Calculated properties

compound	system	method	remark	result
gas-phase electron-impact dissociative ionization e + TaCl2(OH) → TaCl2⁺ + OH + 2e	-	PBE0-D3(BJ)//ωB97X-D3(BJ)	not checked against measurements; a ground state's spin is unsure	thermochemical reaction threshold ΔE(0 K) 13.01 eV
isolated neutral Zr–Ru atom pair	b = 0 trajectory on the lowest electronic state found, as a function of relative translational energy	scalar-relativistic MP2	not checked against measurements	distance of closest approach r_0 at E = 300 eV 0.901 Å; distance of closest approach r_0 at E = 1000 eV 0.670 Å